Compound  Space group  System  Theory  Result  measured
molybdic anhydride (MoO3)  P-421m  -  M06-SX  E_onset (α = 10 μm⁻¹) 4.070 eV; reflectance at 589 nm 17.80 %; 589 nm refractive index 2.459; optical constant k at λ = 589 nm 0.000; 193 nm refractive index 1.798; optical constant k at λ = 193 nm 2.461  MoO3 (Pnma): refractive index = 2.3
CdZnTe2  P-4m2  +3% axial strain along [110] at fixed cross-section  r2SCAN meta-GGA  E_onset (α = 10 μm⁻¹) 2.507 eV; reflectance at 589 nm 27.71 %; 589 nm refractive index 3.200; optical constant k at λ = 589 nm 0.257; 193 nm refractive index 1.542; optical constant k at λ = 193 nm 2.340  -
Pd2PtHg2O8  C2/m  -  DFT (PBEsol)  E_onset (α = 10 μm⁻¹) 1.390 eV; reflectance at 589 nm 31.51 %; 589 nm refractive index 3.235; optical constant k at λ = 589 nm 0.978; 193 nm refractive index 1.028  -
magnesium telluride (MgTe)  P42/mnm  +1% axial strain along [100] at fixed cross-section  RS-DDH  E_onset (α = 10 μm⁻¹) 4.335 eV; reflectance at 589 nm 15.24 %; 589 nm refractive index 2.281; optical constant k at λ = 589 nm 0.000; 193 nm refractive index 2.227; optical constant k at λ = 193 nm 2.122  -
Cs2MgCdAg2S4  C222  -  r2SCAN meta-GGA  E_onset (α = 10 μm⁻¹) 3.580 eV; reflectance at 589 nm 15.58 %; 589 nm refractive index 2.304; optical constant k at λ = 589 nm 0.000; 193 nm refractive index 1.829; optical constant k at λ = 193 nm 1.487  -
CN6O  Pnma  -  HSE06+D3(BJ)  E_onset (α = 10 μm⁻¹) 4.962 eV; reflectance at 589 nm 9.351 %; 589 nm refractive index 1.881; optical constant k at λ = 589 nm 0.000; 193 nm refractive index 0.892; optical constant k at λ = 193 nm 0.433  -
Na2CdBr4  Cmmm  ε_[001] = -1.5%, uniaxial  r2SCAN meta-GGA  E_onset (α = 10 μm⁻¹) 4.724 eV; reflectance at 589 nm 9.001 %; 589 nm refractive index 1.857; optical constant k at λ = 589 nm 0.000; 193 nm refractive index 2.322; optical constant k at λ = 193 nm 0.410  -
PbNb2O6  Pmma  on the lattice of BaNb2O6  DFT (PBEsol)  E_onset (α = 10 μm⁻¹) 2.846 eV; reflectance at 589 nm 23.80 %; 589 nm refractive index 2.905; optical constant k at λ = 589 nm 0.000; 193 nm refractive index 1.482; optical constant k at λ = 193 nm 1.417  unstrained PbNb2O6 (changbaiite, R3m): refractive index = 2.476 (at 589 nm, along c)
HfTi3O8  P422  using the HfZr3O8 cell parameters  r2SCAN meta-GGA  E_onset (α = 10 μm⁻¹) 2.915 eV; reflectance at 589 nm 24.83 %; 589 nm refractive index 2.986; optical constant k at λ = 589 nm 0.044; 193 nm refractive index 2.097; optical constant k at λ = 193 nm 1.935  -
C5H3BrN2O2  P1  at 4 GPa  r²SCAN+D3(BJ)  E_onset (α = 10 μm⁻¹) 2.273 eV; reflectance at 589 nm 21.04 %; 589 nm refractive index 2.692; optical constant k at λ = 589 nm 0.082; 193 nm refractive index 1.807; optical constant k at λ = 193 nm 0.653  -
Ga7N3Sb2As2  P1  -  r2SCAN meta-GGA  E_onset (α = 10 μm⁻¹) 1.641 eV; reflectance at 589 nm 40.27 %; 589 nm refractive index 4.120; optical constant k at λ = 589 nm 1.173; 193 nm refractive index 1.631; optical constant k at λ = 193 nm 2.395  -
In4S2Se3Te  Pm  at 4.5 GPa  r²SCAN+D3(BJ)  E_onset (α = 10 μm⁻¹) 2.071 eV; reflectance at 589 nm 32.00 %; 589 nm refractive index 3.532; optical constant k at λ = 589 nm 0.486; 193 nm refractive index 1.914; optical constant k at λ = 193 nm 2.184  -
MgPbP2  I-42d  +0.8% uniaxial strain along [001]  GAM  E_onset (α = 10 μm⁻¹) 1.445 eV; reflectance at 589 nm 34.92 %; 589 nm refractive index 3.163; optical constant k at λ = 589 nm 1.452; 193 nm refractive index 1.540; optical constant k at λ = 193 nm 2.159  -
Al3GaO4  C2  -  HSE12  E_onset (α = 10 μm⁻¹) 3.963 eV; reflectance at 589 nm 11.02 %; 589 nm refractive index 1.994; optical constant k at λ = 589 nm 0.000; 193 nm refractive index 1.896; optical constant k at λ = 193 nm 0.774  -
RbAlS2  C2/c  -  r²SCAN0  E_onset (α = 10 μm⁻¹) 6.266 eV; reflectance at 589 nm 8.825 %; 589 nm refractive index 1.845; optical constant k at λ = 589 nm 0.000; 193 nm refractive index 2.487; optical constant k at λ = 193 nm 0.191  -
Sc2ZnGeO5  P3m1  -  r²SCAN+rVV10  E_onset (α = 10 μm⁻¹) 2.978 eV; reflectance at 589 nm 19.19 %; 589 nm refractive index 2.559; optical constant k at λ = 589 nm 0.000; 193 nm refractive index 2.352; optical constant k at λ = 193 nm 1.236  -
Hf2N2Se  P-3m1  -  r2SCAN meta-GGA  E_onset (α = 10 μm⁻¹) 3.024 eV; reflectance at 589 nm 27.47 %; 589 nm refractive index 3.203; optical constant k at λ = 589 nm 0.001; 193 nm refractive index 2.480; optical constant k at λ = 193 nm 2.093  -
Rb2Ga2As2O  C2/m  -  TASK  E_onset (α = 10 μm⁻¹) 2.976 eV; reflectance at 589 nm 18.65 %; 589 nm refractive index 2.520; optical constant k at λ = 589 nm 0.032; 193 nm refractive index 2.029; optical constant k at λ = 193 nm 1.704  -
4H-stannic sulfide  P63mc  +2% axial strain along [11-20] at fixed cross-section  DFT-LDA  E_onset (α = 10 μm⁻¹) 2.361 eV; reflectance at 589 nm 29.66 %; 589 nm refractive index 3.348; optical constant k at λ = 589 nm 0.365; 193 nm refractive index 2.275; optical constant k at λ = 193 nm 2.565  unstrained SnS2 (P-3m1): refractive index = 2.16 (along c)
Cs2Ca2PAs  P4mm  -  r2SCAN meta-GGA  E_onset (α = 10 μm⁻¹) 2.575 eV; reflectance at 589 nm 23.57 %; 589 nm refractive index 2.887; optical constant k at λ = 589 nm 0.023; 193 nm refractive index 1.081; optical constant k at λ = 193 nm 1.055  -
InSnO3  P-31m  -1.6% (0001) biaxial strain  HSE06 hybrid DFT  E_onset (α = 10 μm⁻¹) 3.774 eV; reflectance at 589 nm 11.46 %; 589 nm refractive index 2.024; optical constant k at λ = 589 nm 0.000; 193 nm refractive index 1.782; optical constant k at λ = 193 nm 0.863  -
K3Ag3SbAs  R3m  -  GW (G₀W₀@HSE06)  E_onset (α = 10 μm⁻¹) 2.414 eV; reflectance at 589 nm 29.95 %; 589 nm refractive index 3.414; optical constant k at λ = 589 nm 0.108; 193 nm refractive index 0.956; optical constant k at λ = 193 nm 1.431  -
Cd3HgS4  Amm2  -  DFT (PBEsol)  E_onset (α = 10 μm⁻¹) 2.289 eV; reflectance at 589 nm 22.55 %; 589 nm refractive index 2.751; optical constant k at λ = 589 nm 0.369; 193 nm refractive index 2.361; optical constant k at λ = 193 nm 1.564  -
Swarts reagent (SbF3)  Ama2  -  r²SCAN+D3(BJ)  E_onset (α = 10 μm⁻¹) 5.403 eV; reflectance at 589 nm 7.623 %; 589 nm refractive index 1.763; optical constant k at λ = 589 nm 0.000; 193 nm refractive index 1.502; optical constant k at λ = 193 nm 1.207  refractive index = 1.62 (at 589 nm, middle principal value)
RbKCdO2  I4mm  +3% (001) biaxial strain  HSE06 hybrid DFT  E_onset (α = 10 μm⁻¹) 4.215 eV; reflectance at 589 nm 7.544 %; 589 nm refractive index 1.757; optical constant k at λ = 589 nm 0.000; 193 nm refractive index 1.577; optical constant k at λ = 193 nm 1.250  -
sodium aluminum double tungstate (NaAlW2O8)  P-3m1  -  HSE06 hybrid DFT  E_onset (α = 10 μm⁻¹) 6.452 eV; reflectance at 589 nm 8.246 %; 589 nm refractive index 1.806; optical constant k at λ = 589 nm 0.000; 193 nm refractive index 2.715; optical constant k at λ = 193 nm 0.096  NaAlW2O8 (orthorhombic): refractive index = 1.702 (at 589 nm, greatest principal value)
wurtzite-derived Mg2PN3  -  -  N12  E_onset (α = 10 μm⁻¹) 5.225 eV; reflectance at 589 nm 12.69 %; 589 nm refractive index 2.107; optical constant k at λ = 589 nm 0.000; 193 nm refractive index 2.731; optical constant k at λ = 193 nm 0.903  -
scheelite-type zirconium(IV) silicate  -  at 8 GPa  HSE06 hybrid DFT  E_onset (α = 10 μm⁻¹) 6.385 eV; reflectance at 589 nm 10.27 %; 589 nm refractive index 1.944; optical constant k at λ = 589 nm 0.000; 193 nm refractive index 2.433; optical constant k at λ = 193 nm 0.174  ZrSiO4 (zircon, I41/amd) at ambient pressure: refractive index = 1.923 (white light)
cubic zinc dioxide  -  ε_[110] = +1%, uniaxial  HSE06 hybrid DFT  E_onset (α = 10 μm⁻¹) 4.773 eV; reflectance at 589 nm 8.929 %; 589 nm refractive index 1.852; optical constant k at λ = 589 nm 0.000; 193 nm refractive index 2.017; optical constant k at λ = 193 nm 0.247  -
BaAg2SnSe3Te  P1  -2% biaxial strain in the (001) plane  DFT (PBEsol)  E_onset (α = 10 μm⁻¹) 1.563 eV; reflectance at 589 nm 38.65 %; 589 nm refractive index 3.939; optical constant k at λ = 589 nm 1.136; 193 nm refractive index 1.439; optical constant k at λ = 193 nm 2.013  -
GaAl2B2As5  R3m  -  DFT (PBEsol)  E_onset (α = 10 μm⁻¹) 2.211 eV; reflectance at 589 nm 36.80 %; 589 nm refractive index 4.047; optical constant k at λ = 589 nm 0.376; 193 nm refractive index 1.332; optical constant k at λ = 193 nm 2.808  -
Li2AgF3  P-3m1  at 3 GPa  EV93  E_onset (α = 10 μm⁻¹) 4.201 eV; reflectance at 589 nm 7.214 %; 589 nm refractive index 1.734; optical constant k at λ = 589 nm 0.000; 193 nm refractive index 1.576; optical constant k at λ = 193 nm 0.688  -